Relaxed structures from a DFT study of SiH3CH3 adsorbed on Si-terminated TaSi2(10-12) precovered with 7.9 CH3O per nm²

They can include metastable forms and reference structures, such as a clean host or a free molecule. Learned potentials proposed many of the starting structures, and made any amorphous part.

A slab (C13H42O12Si61Ta27), relaxed in rev-vdW-DF2 with the first 45 atoms held:
155
Lattice="14.3049 0 0 -4.6427 10.6756 0 0 0 30" pbc="T T F"
Si 10.787 1.638 6
Si 6.519 2.264 6.038
Si -0.298 5.197 6
Si 9.74 5.822 6.038
Si 2.923 8.755 6
Si -1.344 9.381 6.038
Si 13.721 0.529 6.488
Si 2.636 4.087 6.488
Si 5.857 7.646 6.488
Ta 8.317 0.564 6.88
Si 4.068 1.101 6.86
Ta 11.538 4.123 6.88
Si 7.289 4.66 6.86
Ta 0.454 7.681 6.88
Si 10.509 8.218 6.86
Ta 0.257 3.004 7.31
Ta 3.478 6.563 7.31
Ta 6.698 10.121 7.31
Ta 1.67 0.107 7.74
Ta 4.891 3.665 7.74
Ta 8.112 7.224 7.74
Si 9.069 3.049 7.759
Si -2.015 6.607 7.759
Si 1.205 10.166 7.759
Si 12.182 1.921 8.132
Si 1.098 5.48 8.132
Si 4.319 9.038 8.132
Si 6.761 2.045 8.581
Si 2.493 2.671 8.62
Si 9.981 5.604 8.581
Si 5.714 6.229 8.62
Si -1.103 9.162 8.581
Si 8.935 9.788 8.62
Si 9.695 0.936 9.069
Si -1.389 4.494 9.069
Si 1.831 8.053 9.069
Si 0.042 1.508 9.442
Si 3.263 5.067 9.442
Si 6.483 8.625 9.442
Ta 4.291 0.971 9.461
Ta 7.512 4.53 9.461
Ta 10.733 8.088 9.461
Ta 10.536 3.411 9.891
Ta -0.548 6.97 9.891
Ta 2.672 10.528 9.891
Ta 11.947 0.501 10.296
Si 5.044 3.441 10.304
Ta 0.87 4.072 10.323
Si 8.278 7.019 10.35
Ta 4.065 7.644 10.294
Si -2.828 10.582 10.313
Si 8.159 2.335 10.692
Si 11.396 5.88 10.701
Si 0.324 9.427 10.773
Si 9.229 9.6 11.147
Si 2.706 2.446 11.206
Si 12.758 3.051 11.216
Si 5.918 6.033 11.216
Si 1.686 6.664 11.193
Si 4.905 10.191 11.167
Si 5.667 1.393 11.63
Si -2.1 8.458 11.657
Si 8.892 4.924 11.788
Ta 0.256 1.364 12.006
Ta 3.518 4.961 11.966
Ta 6.761 8.562 12.078
Si 2.485 9.038 12.129
Si 10.239 1.955 12.159
Si -0.703 5.508 12.157
Ta 3.379 0.254 12.395
Ta 6.517 3.824 12.389
Ta 9.806 7.396 12.471
Ta 7.847 0.855 12.801
Si 11.997 0.547 12.923
Si 1.219 4.257 12.928
Ta 11.214 4.394 12.881
Si 4.351 7.501 12.871
Ta 0.147 8.011 12.99
Si 4.148 2.709 13.182
Si -3.487 9.841 13.225
Si 7.363 6.356 13.318
Si -2.262 6.776 13.475
O 0.669 2.747 13.658
Si 8.766 3.135 13.682
Si 2.189 6.422 13.813
Si 5.104 10.013 13.792
Si 8.567 9.425 13.886
O 6.531 5.144 14.221
O 8.724 6.652 14.372
Si 4.855 0.087 14.49
O 6.499 0.716 14.603
O 11.749 3.888 14.688
O -1.287 7.317 14.775
O 0.649 9.13 14.842
C 0.767 2.315 15.023
H 1.532 1.527 15.086
H -0.214 1.915 15.316
O 8.765 3.596 15.303
H -0.798 4.724 15.398
H 4.838 4.799 15.354
O 2.804 6.074 15.372
O 5.325 9.439 15.382
C 5.852 5.2 15.483
O 8.386 9.368 15.548
H 1.037 3.162 15.665
H 10.052 5.79 15.694
C 9.128 6.385 15.714
H 2.551 8.886 15.672
H 3.682 2.421 15.811
C -1.753 4.3 15.758
H 5.781 6.249 15.812
H -1.815 9.056 15.821
H 8.062 1.016 15.897
C 6.988 1.226 15.86
H 6.826 2.312 15.902
O 4.259 0.421 16.038
C -1.725 7.972 15.978
C 1.491 8.777 15.951
H 11.043 0.406 16.112
H 10.323 2.441 16.092
H -4.048 10.114 16.133
H 6.42 4.603 16.214
H 8.348 5.82 16.237
H 9.295 7.346 16.219
H 1.286 7.737 16.215
H 1.022 5.406 16.261
H -2.696 7.558 16.285
C 9.537 3.146 16.398
H 12.764 3.445 16.426
H 12.049 5.078 16.361
C 2.115 5.448 16.431
C 9.225 9.983 16.509
C 5.752 10.257 16.46
C 3.861 1.657 16.593
H 2.487 4.417 16.572
H 6.483 0.733 16.7
H 13.467 0.297 16.794
H -0.981 7.78 16.765
H 1.243 9.423 16.805
H 10.017 4.006 16.894
H 9.532 0.013 16.998
H 8.876 2.659 17.137
H 2.93 1.513 17.168
H 6.333 9.637 17.159
H 4.636 2.046 17.278
H 4.013 7.935 17.322
H 2.295 5.999 17.369
H 9.253 9.35 17.412
H 6.759 7.083 18.328
C 4.101 7.907 18.419
H 5.114 5.315 18.5
H 3.131 7.615 18.847
H 4.332 8.923 18.769
Si 5.445 6.707 18.936
H 5.609 6.694 20.422

A slab (C13H42O12Si61Ta27), relaxed in rev-vdW-DF2 with the first 45 atoms held:
155
Lattice="14.3049 0 0 -4.6427 10.6756 0 0 0 30" pbc="T T F"
Si 10.787 1.638 6
Si 6.519 2.264 6.038
Si -0.298 5.197 6
Si 9.74 5.822 6.038
Si 2.923 8.755 6
Si -1.344 9.381 6.038
Si 13.721 0.529 6.488
Si 2.636 4.087 6.488
Si 5.857 7.646 6.488
Ta 8.317 0.564 6.88
Si 4.068 1.101 6.86
Ta 11.538 4.123 6.88
Si 7.289 4.66 6.86
Ta 0.454 7.681 6.88
Si 10.509 8.218 6.86
Ta 0.257 3.004 7.31
Ta 3.478 6.563 7.31
Ta 6.698 10.121 7.31
Ta 1.67 0.107 7.74
Ta 4.891 3.665 7.74
Ta 8.112 7.224 7.74
Si 9.069 3.049 7.759
Si -2.015 6.607 7.759
Si 1.205 10.166 7.759
Si 12.182 1.921 8.132
Si 1.098 5.48 8.132
Si 4.319 9.038 8.132
Si 6.761 2.045 8.581
Si 2.493 2.671 8.62
Si 9.981 5.604 8.581
Si 5.714 6.229 8.62
Si -1.103 9.162 8.581
Si 8.935 9.788 8.62
Si 9.695 0.936 9.069
Si -1.389 4.494 9.069
Si 1.831 8.053 9.069
Si 0.042 1.508 9.442
Si 3.263 5.067 9.442
Si 6.483 8.625 9.442
Ta 4.291 0.971 9.461
Ta 7.512 4.53 9.461
Ta 10.733 8.088 9.461
Ta 10.536 3.411 9.891
Ta -0.548 6.97 9.891
Ta 2.672 10.528 9.891
Ta 4.071 7.643 10.247
Si 5.034 3.433 10.312
Ta 0.868 4.064 10.315
Si 8.294 7.021 10.338
Ta 11.947 0.569 10.369
Si -2.789 10.581 10.352
Si 8.11 2.336 10.702
Si 11.374 5.883 10.684
Si 0.314 9.456 10.759
Si 12.797 3.116 11.144
Si 2.718 2.435 11.212
Si 5.927 6.019 11.181
Si 1.714 6.655 11.205
Si 4.926 10.212 11.165
Si 9.065 9.62 11.378
Si 5.678 1.385 11.656
Si -2.19 8.481 11.737
Si 8.819 4.933 11.817
Ta 3.55 4.963 11.943
Ta 0.329 1.431 11.995
Ta 6.673 8.506 11.979
Si 10.151 1.895 12.069
Si -0.792 5.414 12.094
Si 2.504 8.932 12.133
Ta 6.515 3.822 12.406
Ta 9.818 7.337 12.435
Ta 3.424 0.241 12.514
Ta 7.85 0.784 12.825
Ta 11.123 4.375 12.829
Si 4.355 7.315 12.815
Ta 0.073 7.924 12.832
Si 1.25 4.505 13
Si 12.241 1.812 13.144
Si 4.166 2.762 13.151
Si 7.36 6.47 13.304
Si -3.619 9.873 13.305
O 0.814 2.89 13.607
Si -2.181 6.787 13.591
Si 4.886 9.634 13.719
Si 7.521 10.224 13.724
Si 8.689 3.107 13.81
O 6.6 5.216 14.206
H 10.124 3.984 14.344
O 8.645 6.96 14.367
O 6.655 0.052 14.64
O 3.972 0.066 14.749
Si 1.288 6.554 14.714
Si 0.651 9.613 14.665
H 1.584 1.486 14.89
C 1.195 2.503 14.935
O -3.475 10.033 14.976
H 4.75 5.191 15.14
H -0.629 4.192 15.16
H 1.97 3.195 15.304
Si 12.201 4.128 15.27
O 2.855 6.667 15.293
O 4.992 9.083 15.317
O 7.926 9.856 15.305
C 5.811 5.3 15.405
O 8.275 3.33 15.453
H 3.95 1.978 15.581
H 0.318 2.541 15.596
C 8.892 6.513 15.703
H -2.839 8.206 15.742
C 7.021 0.765 15.844
H 8.097 0.938 15.786
H 8.526 5.487 15.817
C 3.801 0.93 15.89
H 6.509 1.737 15.867
H 11.965 2.761 15.871
H 5.968 6.282 15.877
H 9.966 6.546 15.887
C -3.432 9.091 16.027
H 6.142 4.493 16.076
O 0.454 6.032 16.063
H 13.855 0.574 16.164
C 12.874 0.112 16.339
H 10.03 0.226 16.283
H 2.786 0.796 16.284
H 9.859 8.776 16.3
O 0.848 9.168 16.282
H 12.118 0.907 16.404
H 8.365 7.188 16.399
H 10.009 2.811 16.52
C 5.161 9.844 16.5
C 3.241 6.966 16.634
H 4.148 7.574 16.577
H 6.783 0.157 16.725
H 4.532 0.666 16.662
C 8.965 3.127 16.669
H -2.206 6.25 16.666
H -0.867 8.029 16.652
C 11.825 5.197 16.816
H 1.88 4.745 16.914
H -2.954 9.567 16.9
H 10.779 5.14 17.137
C 0.879 5.162 17.098
H 6.001 9.421 17.073
H 4.249 9.796 17.117
H 0.17 4.324 17.176
H 3.467 6.039 17.189
H 2.464 7.529 17.171
C -0.146 8.677 17.168
H 8.446 2.357 17.267
H 8.965 4.056 17.265
H 8.259 10.239 17.294
H -1.867 4.807 17.644
H -0.685 9.509 17.654
H 0.349 8.083 17.952
H 0.893 5.706 18.058

A slab (C13H42O12Si61Ta27), relaxed in rev-vdW-DF2 with the first 45 atoms held:
155
Lattice="14.3049 0 0 -4.6427 10.6756 0 0 0 30" pbc="T T F"
Si 10.787 1.638 6
Si 6.519 2.264 6.038
Si -0.298 5.197 6
Si 9.74 5.822 6.038
Si 2.923 8.755 6
Si -1.344 9.381 6.038
Si 13.721 0.529 6.488
Si 2.636 4.087 6.488
Si 5.857 7.646 6.488
Ta 8.317 0.564 6.88
Si 4.068 1.101 6.86
Ta 11.538 4.123 6.88
Si 7.289 4.66 6.86
Ta 0.454 7.681 6.88
Si 10.509 8.218 6.86
Ta 0.257 3.004 7.31
Ta 3.478 6.563 7.31
Ta 6.698 10.121 7.31
Ta 1.67 0.107 7.74
Ta 4.891 3.665 7.74
Ta 8.112 7.224 7.74
Si 9.069 3.049 7.759
Si -2.015 6.607 7.759
Si 1.205 10.166 7.759
Si 12.182 1.921 8.132
Si 1.098 5.48 8.132
Si 4.319 9.038 8.132
Si 6.761 2.045 8.581
Si 2.493 2.671 8.62
Si 9.981 5.604 8.581
Si 5.714 6.229 8.62
Si -1.103 9.162 8.581
Si 8.935 9.788 8.62
Si 9.695 0.936 9.069
Si -1.389 4.494 9.069
Si 1.831 8.053 9.069
Si 0.042 1.508 9.442
Si 3.263 5.067 9.442
Si 6.483 8.625 9.442
Ta 4.291 0.971 9.461
Ta 7.512 4.53 9.461
Ta 10.733 8.088 9.461
Ta 10.536 3.411 9.891
Ta -0.548 6.97 9.891
Ta 2.672 10.528 9.891
Si 5.038 3.435 10.305
Ta 0.867 4.069 10.349
Ta 4.058 7.636 10.282
Si -2.825 10.56 10.324
Ta 11.958 0.552 10.367
Si 8.295 7.044 10.355
Si 8.119 2.322 10.673
Si 11.389 5.858 10.725
Si 0.323 9.443 10.778
Si 2.721 2.44 11.207
Si 12.79 3.11 11.186
Si 5.916 6.04 11.212
Si 1.672 6.655 11.193
Si 9.207 9.579 11.17
Si 4.942 10.192 11.178
Si 5.668 1.394 11.658
Si -2.112 8.454 11.657
Si 8.875 4.952 11.755
Ta 0.294 1.36 11.994
Si 10.213 1.853 12.011
Ta 3.522 4.97 11.961
Ta 6.711 8.513 12.04
Si -0.772 5.521 12.129
Si 2.492 9.017 12.123
Ta 3.378 0.256 12.416
Ta 6.497 3.844 12.39
Ta 9.847 7.402 12.523
Ta 7.867 0.809 12.801
Si 1.215 4.258 12.936
Ta 11.106 4.314 12.912
Si 4.293 7.402 12.853
Ta 0.116 8.041 13.005
Si 12.261 1.729 13.129
Si 4.149 2.726 13.197
Si 7.38 6.4 13.316
Si -3.567 9.821 13.262
Si 8.731 3.082 13.44
O 0.775 2.74 13.688
Si -2.293 6.764 13.691
Si 8.268 9.907 13.684
Si 2.104 6.396 13.816
Si 4.946 9.702 13.767
O 6.621 5.162 14.276
O 8.76 6.682 14.354
Si 4.896 0.131 14.507
O 6.538 0.798 14.623
O 9.715 3.868 14.633
O 11.91 5.316 14.746
O -1.248 7.606 14.754
O 0.771 9.198 14.812
C 0.771 2.291 15.047
H 4.694 5.361 15.027
H -0.352 5.097 15.148
H 1.53 1.502 15.153
H -0.227 1.879 15.258
C 5.731 5.391 15.38
O 2.58 6.181 15.445
O 5.163 9.174 15.375
O 8.114 9.833 15.367
H 2.776 4.122 15.638
C -1.331 4.876 15.602
H 2.699 8.896 15.555
H 6.783 2.571 15.688
H 0.979 3.122 15.728
H -1.432 3.792 15.75
C 6.982 1.489 15.799
H 5.926 6.384 15.817
C 8.87 6.656 15.771
H -1.944 9.254 15.828
H 8.062 1.326 15.892
H 3.715 2.396 15.892
H 10.619 2.482 15.907
C 1.656 8.886 15.905
C 10.018 3.404 15.955
H 9.933 6.742 16.039
C -1.626 8.216 15.998
H -4.215 10.099 16.005
O 4.345 0.418 16.082
H 10.355 0.368 16.142
H 5.903 4.603 16.131
C 2.537 5.019 16.236
H 8.476 5.703 16.157
H 8.302 7.495 16.202
H 1.419 7.884 16.274
H -2.455 7.64 16.439
C 9.05 10.129 16.382
H 9.08 3.214 16.498
H 10.579 4.191 16.472
C 5.314 10.067 16.466
H -1.407 5.397 16.572
H 6.47 1.105 16.692
C 3.846 1.605 16.652
H 1.543 4.888 16.705
H -0.766 8.205 16.679
H 1.505 9.625 16.703
H 13.498 0.453 16.812
H 3.283 5.101 17.044
H 4.349 10.226 16.98
H 2.872 1.408 17.132
H 8.95 9.387 17.193
H 6.029 9.629 17.18
H 3.887 7.492 17.343
H 4.54 1.985 17.425
H 6.741 7.329 18.419
C 3.956 7.501 18.441
H 5.562 5.234 18.665
H 3.077 6.979 18.848
H 3.915 8.546 18.779
Si 5.538 6.685 19.03
H 5.667 6.78 20.516

A slab (C13H42O12Si61Ta27), relaxed in rev-vdW-DF2 with the first 45 atoms held:
155
Lattice="14.3049 0 0 -4.6427 10.6756 0 0 0 30" pbc="T T F"
Si 10.787 1.638 6
Si 6.519 2.264 6.038
Si -0.298 5.197 6
Si 9.74 5.822 6.038
Si 2.923 8.755 6
Si -1.344 9.381 6.038
Si 13.721 0.529 6.488
Si 2.636 4.087 6.488
Si 5.857 7.646 6.488
Ta 8.317 0.564 6.88
Si 4.068 1.101 6.86
Ta 11.538 4.123 6.88
Si 7.289 4.66 6.86
Ta 0.454 7.681 6.88
Si 10.509 8.218 6.86
Ta 0.257 3.004 7.31
Ta 3.478 6.563 7.31
Ta 6.698 10.121 7.31
Ta 1.67 0.107 7.74
Ta 4.891 3.665 7.74
Ta 8.112 7.224 7.74
Si 9.069 3.049 7.759
Si -2.015 6.607 7.759
Si 1.205 10.166 7.759
Si 12.182 1.921 8.132
Si 1.098 5.48 8.132
Si 4.319 9.038 8.132
Si 6.761 2.045 8.581
Si 2.493 2.671 8.62
Si 9.981 5.604 8.581
Si 5.714 6.229 8.62
Si -1.103 9.162 8.581
Si 8.935 9.788 8.62
Si 9.695 0.936 9.069
Si -1.389 4.494 9.069
Si 1.831 8.053 9.069
Si 0.042 1.508 9.442
Si 3.263 5.067 9.442
Si 6.483 8.625 9.442
Ta 4.291 0.971 9.461
Ta 7.512 4.53 9.461
Ta 10.733 8.088 9.461
Ta 10.536 3.411 9.891
Ta -0.548 6.97 9.891
Ta 2.672 10.528 9.891
Ta 11.944 0.523 10.301
Si 5.046 3.44 10.303
Ta 0.853 4.054 10.287
Si -2.84 10.558 10.328
Si 8.276 7.041 10.363
Ta 4.068 7.653 10.37
Si 8.154 2.316 10.687
Si 11.396 5.845 10.702
Si 0.27 9.435 10.74
Si 9.226 9.592 11.127
Si 4.94 10.215 11.123
Si 2.691 2.462 11.196
Si 12.765 3.052 11.24
Si 5.899 6.065 11.236
Si 1.705 6.657 11.186
Si 5.685 1.404 11.661
Si -2.158 8.494 11.675
Si 8.874 4.964 11.75
Ta 0.266 1.322 12.033
Si 10.284 1.957 12.026
Ta 3.481 4.951 11.993
Si 2.373 9.033 12.032
Si -0.777 5.49 12.092
Ta 6.807 8.601 12.052
Ta 3.381 0.277 12.331
Ta 6.5 3.839 12.377
Ta 9.805 7.408 12.556
Ta 7.901 0.781 12.816
Si 1.126 4.223 12.838
Si 12.097 0.614 12.905
Ta 11.136 4.384 12.883
Ta 0.108 7.952 12.91
Si 4.133 2.695 13.176
Si 4.436 8.655 13.179
Si 7.324 6.375 13.332
Si 8.739 3.09 13.466
O 0.631 2.752 13.638
Si -3.23 9.833 13.624
Si -2.28 6.798 13.661
Si 2.115 6.309 13.815
Si 8.692 9.472 13.799
Si 10.082 0.062 14.05
O 6.387 5.144 14.208
O 8.714 6.455 14.389
H -0.959 7.251 14.425
Si 4.789 0.016 14.471
O 6.499 0.513 14.576
H 12.155 3.726 14.617
O 9.627 3.813 14.769
O 3.934 8.23 14.761
O 0.391 9.026 14.848
C 0.546 2.461 15.039
H 1.085 1.525 15.23
H 4.787 6.404 15.186
H -0.516 2.345 15.303
O -2.935 9.946 15.297
H 3.493 4.291 15.439
Si -2.115 5.133 15.366
C 6.459 4.623 15.537
O 2.203 5.928 15.489
O 8.437 9.468 15.459
H 0.991 3.28 15.61
H 5.657 3.875 15.633
C 4.778 7.429 15.571
H 5.814 7.821 15.574
H 3.225 2.171 15.676
H 7.429 4.141 15.715
O 5.826 10.666 15.674
C 8.793 6.662 15.806
H 8.066 0.767 15.857
C 6.985 0.898 15.875
O 4.317 0.443 16.026
H 10.825 2.576 15.977
C 9.835 3.057 15.981
H 9.7 7.234 16.02
H -2.536 8.006 15.964
H 2.025 8.526 16.035
H 6.739 1.953 16.072
H 9.072 2.279 16.057
H 0.322 5.327 16.052
C 0.929 8.537 16.094
H 12.612 0.683 16.199
C 2.931 4.92 16.153
H 7.928 7.237 16.167
H 0.575 7.513 16.239
H 11.04 5.176 16.302
H 6.307 5.426 16.275
H 8.845 5.687 16.306
C -2.705 9.032 16.343
C 8.592 10.482 16.436
H -0.019 0.114 16.524
C 3.623 1.563 16.504
C -0.647 5.147 16.529
H 4.381 7.435 16.598
H 6.55 0.278 16.667
H 2.243 4.276 16.73
H 4.295 9.724 16.748
H 9.758 3.731 16.845
H 3.638 5.366 16.873
H 0.573 9.183 16.907
H -1.807 9.349 16.898
C 5.26 10.232 16.89
H -3.567 9.002 17.033
H 2.782 1.234 17.14
H 4.294 2.2 17.113
H -0.622 4.212 17.11
H -0.841 5.971 17.236
H 5.956 9.535 17.386
H 8.255 10.073 17.404
H 9.754 0.426 17.558

A slab (C13H42O12Si61Ta27), relaxed in rev-vdW-DF2 with the first 45 atoms held:
155
Lattice="14.3049 0 0 -4.6427 10.6756 0 0 0 30" pbc="T T F"
Si 10.787 1.638 6
Si 6.519 2.264 6.038
Si -0.298 5.197 6
Si 9.74 5.822 6.038
Si 2.923 8.755 6
Si -1.344 9.381 6.038
Si 13.721 0.529 6.488
Si 2.636 4.087 6.488
Si 5.857 7.646 6.488
Ta 8.317 0.564 6.88
Si 4.068 1.101 6.86
Ta 11.538 4.123 6.88
Si 7.289 4.66 6.86
Ta 0.454 7.681 6.88
Si 10.509 8.218 6.86
Ta 0.257 3.004 7.31
Ta 3.478 6.563 7.31
Ta 6.698 10.121 7.31
Ta 1.67 0.107 7.74
Ta 4.891 3.665 7.74
Ta 8.112 7.224 7.74
Si 9.069 3.049 7.759
Si -2.015 6.607 7.759
Si 1.205 10.166 7.759
Si 12.182 1.921 8.132
Si 1.098 5.48 8.132
Si 4.319 9.038 8.132
Si 6.761 2.045 8.581
Si 2.493 2.671 8.62
Si 9.981 5.604 8.581
Si 5.714 6.229 8.62
Si -1.103 9.162 8.581
Si 8.935 9.788 8.62
Si 9.695 0.936 9.069
Si -1.389 4.494 9.069
Si 1.831 8.053 9.069
Si 0.042 1.508 9.442
Si 3.263 5.067 9.442
Si 6.483 8.625 9.442
Ta 4.291 0.971 9.461
Ta 7.512 4.53 9.461
Ta 10.733 8.088 9.461
Ta 10.536 3.411 9.891
Ta -0.548 6.97 9.891
Ta 2.672 10.528 9.891
Si 5.038 3.432 10.302
Ta 0.864 4.068 10.338
Ta 4.056 7.634 10.281
Si -2.827 10.56 10.327
Ta 11.959 0.553 10.37
Si 8.295 7.044 10.354
Si 8.124 2.321 10.672
Si 11.386 5.858 10.724
Si 0.323 9.44 10.785
Si 2.717 2.441 11.202
Si 12.791 3.107 11.183
Si 5.92 6.04 11.204
Si 1.671 6.659 11.202
Si 9.208 9.579 11.169
Si 4.945 10.194 11.178
Si 5.67 1.389 11.656
Si -2.109 8.455 11.66
Si 8.871 4.956 11.753
Ta 0.292 1.362 12.006
Si 10.222 1.855 12.017
Ta 3.526 4.971 11.955
Ta 6.707 8.509 12.043
Si -0.778 5.522 12.124
Si 2.498 9.013 12.125
Ta 3.376 0.257 12.417
Ta 6.497 3.842 12.384
Ta 9.846 7.405 12.52
Ta 7.871 0.81 12.801
Si 4.294 7.4 12.848
Si 1.225 4.278 12.906
Ta 11.099 4.32 12.915
Ta 0.122 8.027 13.012
Si 12.274 1.798 13.16
Si 4.148 2.722 13.186
Si 7.383 6.397 13.321
Si -3.576 9.822 13.268
Si 8.73 3.084 13.435
Si 8.244 9.959 13.648
O 0.794 2.781 13.688
Si -2.296 6.77 13.695
Si 2.138 6.38 13.849
Si 4.954 9.706 13.765
O 6.585 5.151 14.243
O 8.777 6.632 14.356
Si 4.9 0.145 14.505
O 6.545 0.802 14.627
O 9.7 3.875 14.626
O 11.888 5.322 14.745
O -1.247 7.602 14.766
O 0.775 9.205 14.798
H 1.652 1.548 15.097
C 1.006 2.436 15.059
H -0.383 5.003 15.098
H 4.867 4.705 15.307
O 8.066 9.924 15.332
C 5.781 5.301 15.424
O 2.818 6.033 15.38
O 5.136 9.159 15.374
H 0.03 2.211 15.516
H 2.697 8.791 15.511
H 1.487 3.273 15.583
C -1.358 4.849 15.587
H 5.497 6.358 15.553
H 6.744 2.576 15.701
C 6.981 1.502 15.801
H -1.509 3.775 15.765
C 8.786 6.878 15.761
H -2.045 9.238 15.788
H 8.066 1.372 15.88
H 3.794 2.453 15.918
C 1.662 8.862 15.874
H 10.544 2.56 16.013
C 9.953 3.491 15.982
H 9.776 7.271 16.033
H 8.016 7.621 16.024
C -1.647 8.233 15.992
H -4.284 10.295 15.98
O 4.348 0.439 16.078
H 10.046 0.407 16.159
H 6.362 4.95 16.292
H 8.604 5.934 16.299
H 1.347 7.895 16.279
C 8.973 10.307 16.34
H 8.995 3.345 16.503
H 10.507 4.303 16.469
H -1.38 5.399 16.544
H -2.419 7.613 16.474
C 5.23 10.04 16.481
H 1.117 5.644 16.556
C 2.222 5.643 16.594
H 13.38 0.646 16.711
H 6.494 1.095 16.698
C 3.893 1.64 16.662
H -0.777 8.318 16.654
H 1.577 9.622 16.663
H 2.558 4.627 16.874
H 2.908 1.472 17.134
H 6.079 9.735 17.111
H 4.304 10.004 17.084
H 8.888 9.604 17.188
H 4.595 1.977 17.446
H 2.536 6.328 17.402
H 5.143 7.267 17.627
H 4.854 4.38 18.617
H 7.143 5.151 18.712
C 5.197 7.146 18.718
H 4.201 7.361 19.134
H 5.894 7.902 19.11
Si 5.755 5.421 19.2
H 5.752 5.258 20.685

A slab (C13H42O12Si61Ta27), relaxed in rev-vdW-DF2 with the first 45 atoms held:
155
Lattice="14.3049 0 0 -4.6427 10.6756 0 0 0 30" pbc="T T F"
Si 10.787 1.638 6
Si 6.519 2.264 6.038
Si -0.298 5.197 6
Si 9.74 5.822 6.038
Si 2.923 8.755 6
Si -1.344 9.381 6.038
Si 13.721 0.529 6.488
Si 2.636 4.087 6.488
Si 5.857 7.646 6.488
Ta 8.317 0.564 6.88
Si 4.068 1.101 6.86
Ta 11.538 4.123 6.88
Si 7.289 4.66 6.86
Ta 0.454 7.681 6.88
Si 10.509 8.218 6.86
Ta 0.257 3.004 7.31
Ta 3.478 6.563 7.31
Ta 6.698 10.121 7.31
Ta 1.67 0.107 7.74
Ta 4.891 3.665 7.74
Ta 8.112 7.224 7.74
Si 9.069 3.049 7.759
Si -2.015 6.607 7.759
Si 1.205 10.166 7.759
Si 12.182 1.921 8.132
Si 1.098 5.48 8.132
Si 4.319 9.038 8.132
Si 6.761 2.045 8.581
Si 2.493 2.671 8.62
Si 9.982 5.604 8.581
Si 5.714 6.229 8.62
Si -1.103 9.162 8.581
Si 8.935 9.788 8.62
Si 9.695 0.936 9.069
Si -1.389 4.494 9.069
Si 1.831 8.053 9.069
Si 0.042 1.508 9.442
Si 3.263 5.067 9.442
Si 6.483 8.625 9.442
Ta 4.291 0.971 9.461
Ta 7.512 4.53 9.461
Ta 10.733 8.088 9.461
Ta 10.536 3.411 9.891
Ta -0.548 6.97 9.891
Ta 2.672 10.528 9.891
Si 5.036 3.44 10.314
Ta 0.854 4.051 10.297
Si 8.298 7.047 10.346
Ta 4.061 7.631 10.32
Si -2.83 10.555 10.341
Ta 11.946 0.556 10.359
Si 8.121 2.328 10.671
Si 11.381 5.872 10.737
Si 0.329 9.43 10.776
Si 9.182 9.573 11.119
Si 4.898 10.092 11.094
Si 2.702 2.447 11.205
Si 12.778 3.083 11.209
Si 5.93 6.045 11.201
Si 1.688 6.672 11.165
Si 5.689 1.408 11.65
Si -2.167 8.488 11.656
Si 8.879 4.975 11.769
Si 10.204 2.013 12.003
Ta 3.499 5.007 11.994
Ta 6.755 8.513 11.999
Ta 0.259 1.297 12.055
Si -0.76 5.514 12.112
Si 2.511 9.009 12.15
Ta 3.405 0.271 12.368
Ta 6.505 3.852 12.398
Ta 9.833 7.412 12.531
Ta 7.881 0.832 12.82
Si 1.175 4.177 12.808
Ta 11.155 4.395 12.937
Ta 0.066 7.999 12.933
Si 4.436 7.542 13.109
Si 4.157 2.716 13.178
Si 12.203 1.798 13.287
Si 7.349 6.43 13.349
Si 5.706 10.567 13.313
Si 8.704 3.144 13.502
Si -3.378 9.803 13.583
Si 8.438 9.878 13.551
O 0.73 2.768 13.697
Si -2.216 6.941 13.734
Si 1.982 6.328 13.771
O 6.416 5.216 14.21
O 8.747 6.591 14.381
Si 4.856 0.001 14.512
O 6.593 0.493 14.594
O 9.704 3.915 14.691
O -2.347 5.407 14.736
O 4.255 7.669 14.805
O 0.396 9.001 14.891
C 0.923 2.526 15.104
H 1.655 1.72 15.223
O 8.145 9.741 15.223
O -3.126 10.095 15.247
H 3.565 4.465 15.35
H -0.324 5.231 15.258
H 6.125 8.449 15.349
O 2.001 5.837 15.406
H -0.041 2.207 15.523
H 1.255 3.451 15.589
C 6.415 4.805 15.576
H 5.617 4.06 15.697
C -1.324 5.013 15.66
C 5.09 8.355 15.722
H 8.249 0.627 15.821
H 3.788 2.409 15.809
H 10.643 2.415 15.813
H -1.42 3.934 15.849
H 7.377 4.339 15.842
C 9.006 6.782 15.777
C 7.172 0.842 15.871
H 10.096 6.79 15.905
H 4.705 9.373 15.919
H 12.364 0.935 16.034
C 10.042 3.328 15.957
C 3.073 5.17 16.043
H -2.312 8.312 15.971
O 4.4 0.436 16.071
H 7.025 1.919 16.057
H 8.582 7.741 16.108
H 1.989 8.374 16.075
C 0.894 8.472 16.134
H 6.222 5.67 16.228
H 0.459 7.476 16.279
C -2.828 9.229 16.32
C 8.238 10.665 16.286
H 3.827 5.895 16.385
H 8.587 5.951 16.358
H 13.931 0.215 16.533
H 9.12 3.078 16.505
H 10.614 4.068 16.531
C 4.017 1.678 16.605
H -1.461 5.574 16.602
H 6.707 0.262 16.678
H 5.096 7.797 16.676
H 2.683 4.611 16.912
H -3.748 8.932 16.855
H 0.596 9.145 16.949
H -2.153 9.754 17.016
H 3.115 1.547 17.229
H 4.822 2.094 17.24
H 7.745 10.223 17.17
H 2.582 7.158 18.098
H 5.41 6.011 18.638
H 3.497 8.352 19.05
C 3.013 7.365 19.088
H 3.608 4.682 19.549
Si 4.243 6.034 19.574
H 2.191 7.417 19.816
H 4.77 6.277 20.951
